Computed values

## hafnium zirconate (space group Pc, No. 7), Rh incorporated on the Hf sublattice, polar orthorhombic phase, Hf and Zr in alternate (001) planes, charge +1, spin 1, about C1 symmetry, nucleus: Zr with 7 O at 2.03 to 2.33 Å, 3.4 Å from the atom with the most spin
DD-PBE0 on HSE06 geometries results
remark: hardly checked against measurements for such a metal; the isotropic part is numerically unsure by about 3 MHz; the isotropic part lacks core polarization
isotropic hyperfine parameter a for zirconium-91: -5.50 MHz

## monoclinic zirconium oxide, complex formed by La incorporated on the Zr sublattice and N incorporated on the O sublattice, charge +3, spin 1/2, on the O site with 3 Zr at a mean 2.09 Å, about C1 symmetry, nucleus: Zr with 7 O at 2.02 to 2.30 Å and 1 N at 2.58 Å, 2.58 Å from the atom with the most spin
HSE06 results
remark: the isotropic part is numerically unsure by about 3 MHz; the isotropic part lacks core polarization
isotropic hyperfine parameter a for zirconium-91: -11.3 MHz

## ZrSiO4 (space group I41/amd), N on O's site next to N on O's site, charge -1, spin 1/2, about C1 symmetry, nucleus: Zr with 7 O at 2.12 to 2.35 Å and 1 N at 2.19 Å, 4.77 Å from the atom with the most spin
HSE06 results
remark: this charge is never the stable one; the isotropic part is numerically unsure by about 3 MHz; the isotropic part lacks core polarization
isotropic hyperfine parameter a for zirconium-91: -10.8 MHz

## cubic yttrium(III) oxide (space group Ia-3, No. 206), complex formed by Al incorporated on the Y sublattice and Zr incorporated on the Y sublattice, charge 0, spin 1/2, on the Y site with 6 O at a mean 2.28 Å and the Y site with 6 O at a mean 2.28 Å, about C1 symmetry, nucleus: Zr with 6 O at 2.01 to 2.23 Å, part of the defect, 6.01 Å from the atom with the most spin
r2SCAN on HSE06 geometries results
remark: hardly checked against measurements for such a metal; the isotropic part is numerically unsure by about 3 MHz; the isotropic part lacks core polarization; in a test radical the isotropic part was over 25% off the all-electron value
isotropic hyperfine parameter a for zirconium-91: -0.31 MHz

## monoclinic hafnium dioxide, complex formed by Zr incorporated on the Hf sublattice and a vacancy on the O sublattice, charge -1, spin 1/2, on the O site with 4 Hf at a mean 2.20 Å, about C1 symmetry, nucleus: Zr with 6 O at 2.12 to 2.28 Å, part of the defect and with the most spin
r2SCAN on HSE06 geometries results
remark: hardly checked against measurements for such a metal; much of the isotropic part may be the PAW potential's error; the isotropic part is numerically unsure by about 3 MHz; the orbital term is left out, and may be large; the isotropic part lacks core polarization; in a test radical the isotropic part was over 25% off the all-electron value
isotropic hyperfine parameter a for zirconium-91: 30.8 MHz

## wurtzite aluminium nitride (space group P63mc, No. 186), complex formed by O incorporated on the N sublattice and Zr incorporated on the Al sublattice, charge -1, spin 1/2, about Cs symmetry, nucleus: Zr with 1 O at 2.11 Å and 4 N at 2.11 to 2.80 Å, part of the defect and with the most spin
PBEsol on HSE06 geometries results
remark: hardly checked against measurements for such a metal; much of the isotropic part may be the PAW potential's error; the isotropic part is numerically unsure by about 3 MHz; the orbital term is left out, and may be large; the isotropic part lacks core polarization
isotropic hyperfine parameter a for zirconium-91: 26.7 MHz